AlN, chromium substituting for aluminum, total spin moment of 3 μB in the 0 charge state and 4 μB in the -1 charge state
functional: HISS
remark: such values missed their lab check
emission bandwidth at 0 K for electron capture by a center of charge 0: 0.64 eV
emission linewidth at 0 K for hole capture by the -1 charge state: 0.63 eV

CdTe, ruthenium substituting for cadmium, μ<sub>tot</sub>(q = +1) = 1 μB, μ<sub>tot</sub>(q = 0) = 2 μB, q = 0 in a metastable atomic configuration
functional: r2SCAN
remark: such values missed their lab check
emission linewidth at 0 K for hole capture by the 0 charge state: 0.09 eV

4H-SiC, fluorine–carbon complex (F<sub>C</sub>–C<sub>Si</sub>), Si on h and C on k, m = 0 μB at charge +3, m = 1 μB at charge +2, q = +3 in a metastable configuration
functional: HSE06
remark: such values missed their lab check
emission bandwidth at 0 K for electron capture by a center of charge +3: 0.39 eV

MgO in Fm-3m, Fe on Mg's site, net spin 5 μB at charge +1 and 4 μB at charge 0
functional: DD-r2SCAN
remark: such values missed their lab check
emission linewidth at 0 K for hole capture by the 0 charge state: 0.75 eV

HfZrO<sub>4</sub> in Pc, No. 7, carbon substituting for oxygen, Hf2Zr2-coordinated O site (⟨d⟩ 2.19 Å), then after e⁻ capture a Hf2Zr2-coordinated O site (⟨d⟩ 2.19 Å), net magnetization 0 μB at charge +4, 1 μB at charge +3, charge +3 in a metastable form
functional: HISS
remark: it has rearranged away from the named sites; the host also self-traps holes; such values missed their lab check
emission linewidth at 0 K for hole capture by the +3 charge state: 0.50 eV

zinc-blende GaP in F-43m, interstitial P, net spin 0 μB at charge +1 and 1 μB at charge 0, in a metastable form at charge 0
functional: DD-r2SCAN
remark: such values missed their lab check
emission linewidth at 0 K for hole capture by the 0 charge state: 0.22 eV

zircon (ZrSiO<sub>4</sub>), nitrogen substituting for oxygen, μ<sub>tot</sub>(q = +2) = 1 μB, μ<sub>tot</sub>(q = +1) = 0 μB, q = +1 in a metastable atomic configuration
functional: HISS
remark: one charge is never the lowest (negative U); the same atoms are lower as another defect; such values missed their lab check
emission bandwidth at 0 K for electron capture by a center of charge +2: 0.68 eV

beta-Ga<sub>2</sub>O<sub>3</sub> in C2/m, No. 12, vacancy–calcium complex (Va<sub>Ga</sub>–Ca<sub>Ga</sub>), 4-fold O-coordinated Ga site (mean distance 1.84 Å) and 4-fold O-coordinated Ga site (mean distance 1.84 Å), total magnetic moment 4 μB for q = +2 and 3 μB for q = +1, metastable configuration for q = +1
functional: HISS
remark: it has rearranged away from the named sites; one charge is never the lowest (negative U); the same atoms are lower as another defect; the spin is unsure; such values missed their lab check
emission bandwidth at 0 K for electron capture by a center of charge +2: 0.60 eV

InGaZnO<sub>4</sub> in P2/m, No. 10, vacancy–gallium complex (Va<sub>In</sub>–Ga<sub>Zn</sub>), cations ordered, In site, first shell of 6 O with mean distance 2.19 Å, m<sub>tot</sub> = 2 μB at q = 0 and 1 μB at q = -1
functional: DD-r2SCAN
remark: one charge is never the lowest (negative U); the same atoms are lower as another defect; such values missed their lab check
emission bandwidth at 0 K for electron capture by a center of charge 0: 0.52 eV

ZnO, tellurium substituting for oxygen, total spin moment of 1 μB in the +1 charge state and 0 μB in the 0 charge state
functional: HSE06
remark: such values missed their lab check
emission bandwidth at 0 K for electron capture by a center of charge +1: 0.37 eV

monoclinic ZrO<sub>2</sub> in P2<sub>1</sub>/c, No. 14, carbon substituting for oxygen, O sublattice position coordinated by 3 Zr atoms, mean separation 2.09 Å, total spin magnetization 2 μB (charge state +2), 1 μB (charge state +1), metastable state of the +2 defect
functional: HSE06
remark: one charge is never the lowest (negative U); such values missed their lab check
emission bandwidth at 0 K for electron capture by a center of charge +2: 0.51 eV

baddeleyite-type HfO<sub>2</sub>, copper–lanthanum complex (Cu<sub>i</sub>–La<sub>Hf</sub>), total spin moment of 1 μB in the +1 charge state and 0 μB in the 0 charge state
functional: DD-r2SCAN
remark: one vibration describes it poorly; the host also self-traps holes; such values missed their lab check
emission linewidth at 0 K for hole capture by the 0 charge state: 0.47 eV

bixbyite In<sub>2</sub>O<sub>3</sub>, iridium substituting for indium, In site, CN = 6 (O), d<sub>avg</sub> = 2.18 Å, M = 2 μB (q = +2), 1 μB (q = +1)
functional: HISS
remark: such values missed their lab check
emission bandwidth at 0 K for electron capture by a center of charge +2: 0.51 eV

rutile (TiO<sub>2</sub>), rhodium substituting for titanium, net spin moment of 2 μB for the +1 charge state and 1 μB for the 0, metastable (not ground-state) structure at +1 and 0
functional: HSE06
remark: depends on the cell's size; such values missed their lab check
emission bandwidth at 0 K for electron capture by a center of charge +1: 0.47 eV

zinc-blende InP in F-43m, Nb on In's site, net spin 1 μB at charge +1 and 2 μB at charge 0
functional: HISS
remark: such values missed their lab check
emission bandwidth at 0 K for electron capture by a center of charge +1: 0.16 eV
emission linewidth at 0 K for hole capture by the 0 charge state: 0.16 eV

rutile SnO<sub>2</sub>, magnesium substituting for tin, total spin moment of 2 μB in the 0 charge state and 1 μB in the -1 charge state
functional: r2SCAN
remark: the spin is unsure; a lower electronic state was found; depends on the cell's size; such values missed their lab check
emission bandwidth at 0 K for electron capture by a center of charge 0: 0.36 eV

cubic Y<sub>2</sub>O<sub>3</sub> in Ia-3, No. 206, nitrogen substituting for oxygen, total spin moment of 2 μB in the +3 charge state and 1 μB in the +2 charge state
functional: HSE06
remark: it has rearranged away from the named sites; one charge is never the lowest (negative U); such values missed their lab check
emission bandwidth at 0 K for electron capture by a center of charge +3: 0.57 eV

zinc-blende ZnS in F-43m, interstitial H, net spin 1 μB at charge 0 and 0 μB at charge -1
functional: HSE06
remark: one charge is never the lowest (negative U); such values missed their lab check
emission bandwidth at 0 K for electron capture by a center of charge 0: 0.26 eV
emission linewidth at 0 K for hole capture by the -1 charge state: 0.26 eV

h-BN, magnesium substituting for boron, total spin moment of 2 μB in the +1 charge state and 1 μB in the 0 charge state
functional: DD-r2SCAN
remark: it has rearranged away from the named sites; such values missed their lab check
emission bandwidth at 0 K for electron capture by a center of charge +1: 0.55 eV
emission linewidth at 0 K for hole capture by the 0 charge state: 0.50 eV

quartz (SiO<sub>2</sub>) in P3<sub>2</sub>21, No. 154, oxygen divacancy (Va<sub>O</sub>–Va<sub>O</sub>), μ<sub>tot</sub>(q = 0) = 0 μB, μ<sub>tot</sub>(q = -1) = 1 μB, q = 0 in a metastable atomic configuration
functional: DD-r2SCAN
remark: such values missed their lab check
emission linewidth at 0 K for hole capture by the -1 charge state: 0.60 eV

Si, chromium–aluminum complex (Cr<sub>i</sub>–Al<sub>Si</sub>), total spin moment of 4 μB in the +1 charge state and 5 μB in the 0 charge state
functional: HISS
remark: such values missed their lab check
emission bandwidth at 0 K for electron capture by a center of charge +1: 0.10 eV

rutile GeO<sub>2</sub>, vacant germanium site, total spin moment of 1 μB in the -3 charge state and 0 μB in the -4 charge state
functional: r2SCAN
remark: such values missed their lab check
emission bandwidth at 0 K for electron capture by a center of charge -3: 0.49 eV
emission linewidth at 0 K for hole capture by the -4 charge state: 0.46 eV

GaN, vacancy–boron complex (Va<sub>N</sub>–B<sub>Ga</sub>), total spin moment of 0 μB in the +3 charge state and 1 μB in the +2 charge state
functional: r2SCAN
remark: one charge is never the lowest (negative U); such values missed their lab check
emission bandwidth at 0 K for electron capture by a center of charge +3: 0.40 eV

HfSiO<sub>4</sub> in I4<sub>1</sub>/amd, No. 141, bismuth substituting for hafnium, total spin moment of 0 μB in the +1 charge state and 1 μB in the 0 charge state
functional: r2SCAN
remark: such values missed their lab check
emission bandwidth at 0 K for electron capture by a center of charge +1: 0.62 eV